First-principles data

Calculations on [BiCl<sub>2</sub>(H<sub>2</sub>O)<sub>6</sub>]⁺(aq) (triangular dodecahedral, 2S+1 = 1) with ωB97M-V/SMD//B3LYP-D4 with 12 explicit outer waters yield a summed IAO partial charge of the outer waters of 0.39 e.

Calculations on aqueous [Co(C5H8NO2)(H2O)4]⁺ (octahedral, quartet, ligand bound by 1 amine N and 1 carboxyl O; ligand, in any protonation state: L-prolinate) with ωB97M-V/SMD//B3LYP-D4 with 12 explicit outer waters yield a summed IAO partial charge of the outer waters of 0.21 e.

Calculations on [Ni(H<sub>2</sub>PO<sub>2</sub>)(H<sub>2</sub>O)<sub>5</sub>]⁺(aq) (octahedral, triplet, ligand bound by 1 O; ligand, in any protonation state: hypophosphite) with ωB97M-V/SMD//B3LYP-D4 with 12 explicit outer waters yield a summed IAO partial charge of the outer waters of 0.20 e.

With ωB97M-V/SMD//B3LYP-D4 with 12 explicit outer waters, we obtain for [Ru(C<sub>6</sub>H<sub>6</sub>O<sub>7</sub>)(H<sub>2</sub>O)<sub>4</sub>]⁺(aq) (octahedral, doublet, ligand bound by 1 alcohol O and 1 carboxyl O, protonated at carboxyl O ×2; ligand, in any protonation state: citrate) a summed IAO partial charge of the outer waters of 0.50 e.

Calculations on In(C<sub>2</sub>H<sub>3</sub>O<sub>2</sub>)(H<sub>2</sub>O)<sub>5</sub>²⁺ (aq) (capped trigonal prismatic, singlet, ligand bound by 2 carboxyl O; ligand, in any protonation state: acetate) with ωB97M-V/SMD//B3LYP-D4 with 12 explicit outer waters yield a summed IAO partial charge of the outer waters of 0.73 e.

With ωB97M-V/SMD//B3LYP-D4 with 12 explicit outer waters, we obtain for [Co(O<sub>2</sub>)(H<sub>2</sub>O)<sub>5</sub>]⁺(aq) (octahedral, quintet, ligand bound by 1 O; ligand, in any protonation state: peroxide) (remark: a ligand is largely a radical, so the oxidation state is only formal) a summed IAO partial charge of the outer waters of 0.45 e.

With ωB97M-V/SMD//B3LYP-D4 with 12 explicit outer waters, we obtain for the [Si(C<sub>4</sub>H<sub>4</sub>O<sub>5</sub>)(OH)<sub>3</sub>]⁻ anion in water (trigonal bipyramidal, singlet, ligand bound by 1 alcohol O and 1 carboxyl O, protonated at carboxyl O; ligand, in any protonation state: L-malate) a summed IAO partial charge of the outer waters of -0.20 e.

Calculations on [MoOCl(OH)<sub>2</sub>(H<sub>2</sub>O)<sub>2</sub>] in aqueous solution (octahedrally coordinated, doublet spin state) with ωB97M-V/SMD//B3LYP-D4 with 12 explicit outer waters yield a summed IAO partial charge of the outer waters of 0.17 e.

With ωB97M-V/SMD//B3LYP-D4 with 12 explicit outer waters, we obtain for [MoO(NH<sub>2</sub>OH)(OH)<sub>3</sub>] in aqueous solution (square pyramidal, doublet, ligand bound by 1 O on N, protonated at amine N; ligand, in any protonation state: hydroxylamine) a summed IAO partial charge of the outer waters of -0.02 e.

Calculations on Co(C<sub>3</sub>H<sub>4</sub>N<sub>2</sub>)(H<sub>2</sub>O)<sub>5</sub>²⁺ (aq) (octahedral, quartet, ligand bound by 1 ring N, protonated at ring N; ligand, in any protonation state: pyrazole) with ωB97M-V/SMD//B3LYP-D4 with 12 explicit outer waters yield a summed IAO partial charge of the outer waters of 0.54 e.

Calculations on TiF(H<sub>2</sub>O)<sub>5</sub>²⁺ (aq) (octahedrally coordinated, doublet spin state) with ωB97M-V/SMD//B3LYP-D4 with 12 explicit outer waters yield a summed IAO partial charge of the outer waters of 0.81 e.

Calculations on [Ti(C<sub>9</sub>H<sub>6</sub>NO)(OH)<sub>3</sub>(H<sub>2</sub>O)] in aqueous solution (octahedral, singlet, ligand bound by 1 phenolic O and 1 ring N; ligand, in any protonation state: 8-hydroxyquinolinate) with ωB97M-V/SMD//B3LYP-D4 with 12 explicit outer waters yield a summed IAO partial charge of the outer waters of 0.05 e.

With ωB97M-V/SMD//B3LYP-D4 with 12 explicit outer waters, we obtain for [Ta(O<sub>2</sub>)<sub>2</sub>(OH)(H<sub>2</sub>O)<sub>3</sub>] in aqueous solution (dodecahedral, singlet, ligand bound by 4 O; ligand, in any protonation state: peroxide) a summed IAO partial charge of the outer waters of 0.15 e.

Calculations on [NbOF<sub>3</sub>(OH)<sub>2</sub>]2− in water (octahedral, S = 0) with ωB97M-V/SMD//B3LYP-D4 with 12 explicit outer waters yield a summed IAO partial charge of the outer waters of -0.45 e.

Calculations on Fe(C<sub>3</sub>H<sub>7</sub>NO<sub>2</sub>)(OH)(H<sub>2</sub>O)<sub>4</sub>²⁺ (aq) (octahedral, sextet, ligand bound by 1 carboxyl O, protonated at amine N; ligand, in any protonation state: L-alaninate) with ωB97M-V/SMD//B3LYP-D4 with 12 explicit outer waters yield a summed IAO partial charge of the outer waters of 0.57 e.

Calculations on Cu(C<sub>2</sub>H<sub>7</sub>NO)(H<sub>2</sub>O)<sub>4</sub>²⁺ (aq) (octahedral, doublet, ligand bound by 1 alcohol OH and 1 amine N, protonated at coordinated alcohol O; ligand, in any protonation state: ethanolamine) with ωB97M-V/SMD//B3LYP-D4 with 12 explicit outer waters yield a summed IAO partial charge of the outer waters of 0.46 e.